Calculated properties

Formula  Symmetry  System  Theory  Remark  Result
monoclinic HfO2  -  complex of N substituting for O and an O vacancy defect, charge -1, on the O site with 4 Hf at 2.14 to 2.25 Å, atom: Hf with 5 O at 2.06 to 2.23 Å and 1 N at 2.14 Å, 2.1 Å from the defect  r²SCAN  -  ground-state q_Bader(Hf) 2.36 e; shift in the QTAIM atomic charge of Hf from its value in the defect-free crystal -0.29 e
orthorhombic GeSe  -  N substituting for Se  HSE  not checked against measurements  q_min (lowest stable charge state) -1 e
second transition state in the aqueous cleavage of the Si-C bond of SiF3-CH2SiH3 (a cluster model of SiC or SiCO) by HF  -  3 further explicit waters, etchant at 1 mol/L, associative path; at this point: Si-O forms, Si-C breaks and 2 H transfers  B3LYP-D4/C-PCM  -  length of the Si–C bond to the leaving group 1.986 Å; imag. freq. (abs. value) 1093 cm-1; forming Si–O bond distance 3.130 Å; forming bond–leaving group bond angle 57 °
gas-phase reaction Rh(CO)3(NO) → Rh(CO)2(NO) + CO  -  -  ωB97M-V//PBE0-D3(BJ)  not checked against measurements  BDE at 298 K 80.5 kJ mol⁻¹; Gibbs energy change on reaction at 298 K and 1 bar 32 kJ mol⁻¹; Gibbs energy change on reaction at 500 K and 1 bar -2 kJ mol⁻¹; Gibbs energy change on reaction at 700 K and 1 bar -35 kJ mol⁻¹
amorphous Si3N4 with 4.3×10¹⁴ cm⁻² NH2 and 4.3×10¹⁴ cm⁻² NH  -  reaction N-H* + HfCp(NMe2)3 → N-Hf(C5H5)(NMe2)2* + HNMe2 (HfCp(NMe2)3 = (cyclopentadienyl)tris(dimethylamido)hafnium) at a full inhibitor layer of butylamine (bound by BuNH2 → C4H11N*; 1.7 per nm²), less one molecule per cell,, 1.16 nm² cell, gas at 10 Pa  transition-state theory on r²SCAN+rVV10  not checked against measurements; a spectator ligand has slipped on or left its metal; its edge-sharing tetrahedra may be unusually reactive; one patch of a glass that a learned potential made; the slab has a lower form; with estimated vibrations  base-10 logarithm of the per-site net rate in s⁻¹ at 150 °C, assuming no competing reactions -2.9; base-10 logarithm of the per-site net rate in s⁻¹ at 250 °C, assuming no competing reactions -3.3; base-10 logarithm of the per-site net rate in s⁻¹ at 350 °C, assuming no competing reactions -3.5
Si(100)-(2×1), with one H on each dimer atom  -  C atom (in C4H10Al; bonded to 3 H and C; one of 2 alike) of the adsorbed product of the step Si-H* + AlEt3 → Si-AlEt2* + C2H6, coverage 0.85 per nm²  PBEsol ΔSCF on r²SCAN+rVV10 geometries  its lab check passed, but had no case like this; the product may have lower forms  C 1s XPS binding energy referred to the vacuum level of the surface before adsorption and calibrated to a single measured peak 289.49 eV
SiH3Br(ads) → SiH3(ads) + Br(ads) on TiSi2(111) (C54 phase, Si termination, Si precoverage 17.6 nm⁻²)  -  1.36 nm² cell  RPBE//rev-vdW-DF2  the layer has a lower arrangement that the search missed; the surface itself rearranges; counts from the reactant's rearranged layer; the search may have missed a lower arrangement of the layer; the clean surface's value is doubtful; it binds differently on the clean surface  ΔΔE_TS (covered − clean, each vs. gas phase) 0.51 eV
wurtzite-structure GaN with 8.33% of its cation sites occupied by Lu  -  (0001) film at 0% biaxial strain, one quasi-random Ga44Lu4N48 cell, uniform polarization reversal through the layered hexagonal structure  r²SCAN  the same calculation in r2SCAN+rVV10 missed its lab check; real films switch at far lower fields  intrinsic coercive field from the maximum slope of the switching path, forward 40.9 MV/cm; theoretical intrinsic coercivity from the steepest slope of the polarization-reversal path, backward 41.0 MV/cm
monoclinic O2Zr  -  Tc substituting for Zr, in its lowest form at each charge  r²SCAN  the supercell may bias an open shell's anisotropy; not checked against measurements  min eig(Pij), elastic dipole tensor, q = -1, EF − E_VBM = 0 (positive for expansion) -5.9 eV; middle of the three eigenvalues of the elastic dipole P, charge state q = -1, Fermi level pinned at the VBM, P > 0 for expansion 0.6 eV; P_max(q = -1, EF = E_VBM), largest eigenvalue of the elastic dipole tensor (positive = expansion) 4.6 eV
bare Mo(110) surface  -  MoO2Cl2 adsorbed on a full inhibitor layer of benzotriazole (bound by benzotriazole → C6H5N3*; 2.0 per nm²), less one molecule per cell,, 1.54 nm² cell  transition-state theory on r²SCAN+rVV10  not checked against measurements; with estimated vibrations  Arrhenius activation energy for molecular desorption (400 °C) 4.86 eV; log10(A_des / s⁻¹) for molecular desorption at 400 °C 18.2; log10(k_des/s⁻¹) for molecular desorption at 250 °C -28.7; log10(k_des/s⁻¹) for molecular desorption at 400 °C -18.2; log10(k_des/s⁻¹) for molecular desorption at 550 °C -11.6
3C-CSi  -  Mo substituting for Si, neutral, 2 unpaired electrons  HSE06 (partly with r²SCAN force constants) + T-matrix and Boltzmann transport  the same calculation in r2SCAN missed its lab check; leaves out scattering by the defect's spin or reorientation; may not be converged in the phonon mesh; from a small supercell, whose images affect the defect strongly  defect concentration giving ΔκL/κL,0 = −10% at 300 K 1.8e+18 cm^-3; defect concentration giving ΔκL/κL,0 = −50% at 300 K 5.8e+19 cm^-3
pyridine adsorbed on bare cubic TaN(100), distorted  -  coverage 0.65 per nm², intact  r²SCAN+rVV10  the thin slab distorts; the surface is metastable, as it has a lower form  net Bader charge of the adsorbate -1.06 e; ΔΦ_ads -0.02 eV
InGaZnO4 in a low-density amorphous state at 4.75 g/cm³  -  O atom (of a hydroxyl; neighbours Ga at 1.85 Å (which has 4 O), In at 2.40 Å (5 O), In at 2.46 Å (5 O); H at 1.009 Å; 1.01 Å from the defect) at interstitial H (charge -1; as a hydroxyl; nearest metals Ga at 2.4 Å, Zn at 2.5 Å, In at 2.5 Å, Zn at 3.0 Å and In at 3.0 Å)  r²SCAN  not checked against measurements; a learned potential made the glass; it may ionize in a larger cell; metals trap two of the electrons, and in HSE06 such forms are almost never as stable as charge +1; without the cell's charged background, about 0.2 eV higher per unit of positive charge; with the core hole its sign may differ  ΔEB(O 1s, initial state) with respect to the pristine-film O average 0.83 eV; change in the atom's initial-state O 1s binding energy on introducing the defect 0.68 eV
an isolated pair of neutral Na and La atoms  -  lowest electronic state found, classical scattering by the repulsive part of the potential, La striking Na at rest, by laboratory energy  scalar-relativistic r²SCAN  not checked against measurements  Sn(E = 704 eV) 671 eV Å²; Sn(E = 2113 eV) 1140 eV Å²; Sn(E = 7042 eV) 1920 eV Å²; Sn(E = 21126 eV) 2710 eV Å²
sellaite (F2Mg)  -  Al substituting for Mg  DD-RSH-CAM  a lower state may be missing; a further charge may be stable; this method missed its lab check  highest stable defect charge state 1 e; q_min (lowest stable charge state) -1 e
gas-phase reaction Fe(EtCp)2 → Fe(EtCp) + EtCp  -  -  CCSD(T)//PBE0-D3(BJ)  not checked against measurements; a ground state's spin is unsure  BDE at 298 K 493.1 kJ mol⁻¹
quartz (O2Si)  P3_221  complex of Hf substituting for Si and a H interstitial defect, charge 0, spin 1/2, about C1 symmetry, nucleus: O with 1 Si at 1.60 Å and 1 Hf at 1.92 Å, 2.3 Å from the atom with the most spin  HSE  this charge is never the stable one  smallest-magnitude principal value of the ¹⁷O hyperfine tensor -33.7 MHz; oxygen-17 hyperfine interaction tensor eigenvalue with the middle absolute value -33.9 MHz; ¹⁷O HFC principal value Aii (greatest in magnitude) -53.3 MHz; core-polarization contribution to the ¹⁷O isotropic hyperfine coupling constant 4.64 MHz
gaseous Ni(acac)  -  name: (acetylacetonato)nickel  ωB97X-D3(BJ)  -  nickel–oxygen distance (centre to ligand) 1.877 Å; bond angle ∠(O–Ni–O) 107 °
β-Ga2O3  -  O self-interstitial, charge +1, spin 1/2, about C1 symmetry, nucleus: Ga with 4 O at 1.79 to 2.05 Å, 2.39 Å from the atom with the most spin  DD-PBE0 on HSE06 geometries  the isotropic part lacks core polarization  isotropic hf interaction constant a of ⁶⁹Ga -6.51 MHz; dipolar hyperfine coupling T(⁶⁹Ga) (A∥ = A_iso + 2T) 1.03 MHz
amorphous In-Ga-Zn-O (In:Ga:Zn = 4:2:3)  -  In atom (bonded to 6 O; 3.92 Å from the defect) at interstitial H (charge +1; as a hydroxyl; nearest metals In at 2.6 Å, In at 2.7 Å, Zn at 2.9 Å, In at 3.2 Å and In at 3.3 Å)  r²SCAN  such values missed their lab check, which had only other elements; a learned potential made the glass  ¹¹⁵In nuclear quadrupole coupling constant (C_Q) -163 MHz; quadrupole asymmetry parameter η 0.12
CH2CHC(O)CHCHCHCH on the (111) surface of nickel  -  -  RPBE//rev-vdW-DF2  the same calculation in rev-vdW-DF2 missed its lab check; close to its periodic image, so may depend on the cell's size  formation energy referenced to gas-phase CH4, H2O and H2 9.84 eV
Cu2O(100) with 5.6×10¹⁴ cm⁻² bridging OH (copper native oxide model)  -  inhibitor layer of butanethiol (bound by BuSH + OH* → C4H9S* + H2O), 1.43 nm² cell, 0.7 molecules per nm²  r²SCAN+rVV10  -  highest occupied level of the slab relative to vacuum -4.11 eV; conduction band minimum of the slab relative to vacuum -2.94 eV
pristine wurtzite ZnO(10-10)  -  ligand transfer O* + Hhfac → O-H* + hfac*, which hands hfac to a top Zn atom (originally bonded to 3 O), 1.34 nm² cell  ωB97M-V//r²SCAN+rVV10  not checked against measurements; a higher saddle may lie on the way; a lower path may exist; the saddle covers only a later part of the step; the saddle may be that of another motion  energy barrier from the start of the reaction path 0.15 eV; ETS relative to the separated reactants -2.27 eV; largest cumulative energy rise between any state and a later one on the reaction pathway 0.15 eV
gas-phase dissociation TiCp(NMe2)3⁻ → Ti(NMe2)3⁻ + Cp  -  -  ωB97M-V//ωB97X-D3(BJ)  not checked against measurements; a ground state's spin is unsure  dissociation energy at 0 K 4.01 eV